Simulation summary

r2SCAN on r2SCAN+rVV10 geometries predicts that an O atom (in OH; bonded to H, and to Si of the surface) of reacted OH (bonded to the surface, from which CH3 came loose) on amorphous SiO2 with 4.1 Si-CH3 per nm² (coverage 0.69 per nm²) (remark: one small patch, and a learned potential made the glass; other products may be lower) has a net Bader charge of the oxygen atom in the ground state of -1.46 e, a Bader charge on O in the core-hole state, including the charge of the hole of -0.90 e and a Bader electrons gained by the adsorbate upon core-hole creation (overestimates the charge transfer) of 0.22.

r2SCAN on r2SCAN+rVV10 geometries predicts that a surface O atom (bonded to 2 Hf, and to Al of the adsorbate; 0.1 Å above the adsorbate-free surface's top heavy atom; O-Hf 1.98 to 2.45 Å, O-adsorbate Al 1.78 Å) beside reacted AlMe3 (split into C2H6Al (on Hf and O) and CH3 (on Hf)) on bare monoclinic HfO2(001) (coverage 0.95 per nm²) (remark: the surface is metastable, as it has a lower form; other products may be lower) has a net Bader charge of the oxygen atom in the ground state of -1.44 e and a Bader charge on O in the core-hole state, including the charge of the hole of -0.84 e.

r2SCAN on r2SCAN+rVV10 geometries gives a surface O atom (bonded to 3 Al, and to Nb of the adsorbate; 0.1 Å below the adsorbate-free surface's top heavy atom; O-Al 1.82 to 1.99 Å, O-adsorbate Nb 2.17 Å) beside reacted NbCl5 (split into Cl4Nb (on Al and O) and Cl (on Al)) on bare α-Al2O3(0001) (coverage 0.73 per nm²) (remark: other products may be lower) a net Bader charge of the oxygen atom in the ground state of -1.54 e and a Bader charge on O in the core-hole state, including the charge of the hole of -0.94 e.